Computed values

compound, system, functional, result
Si3N4, "recoiling N atom, β-Si3N4 structure, on a threefold axis, bonded to 3 Si, 182-atom cell at 0 K, kicked along [-0.17 -0.01 0.19 -1], 70° from pointing at a bonded neighbour, on a line that passes 1.2 Å from the N atom 3.8 Å ahead", r2SCAN molecular dynamics, greatest kinetic energy of any other atom (after a recoil of 11.9 eV) 0.9 eV; greatest kinetic energy of any other atom (after a recoil of 14.3 eV) 1.3 eV; greatest kinetic energy of any other atom (after a recoil of 15.7 eV) 1.7 eV; greatest kinetic energy of any other atom (after a recoil of 17.2 eV) 1.3 eV
HfO2, "recoiling Hf atom, monoclinic baddeleyite structure, axes a < b < c, β = 99°, bonded to 7 O, 192-atom cell at 0 K, kicked about 3° off [100], 33° from pointing at a bonded neighbour, on a line that passes 1.1 Å from the O atom 1.7 Å ahead", r2SCAN molecular dynamics, greatest kinetic energy of any other atom (after a recoil of 11.9 eV) 1.0 eV; greatest kinetic energy of any other atom (after a recoil of 17.2 eV) 1.3 eV; greatest kinetic energy of any other atom (after a recoil of 20.6 eV) 1.5 eV; greatest kinetic energy of any other atom (after a recoil of 24.8 eV) 1.6 eV; greatest kinetic energy of any other atom (after a recoil of 29.7 eV) 1.9 eV; greatest kinetic energy of any other atom (after a recoil of 35.7 eV) 2.4 eV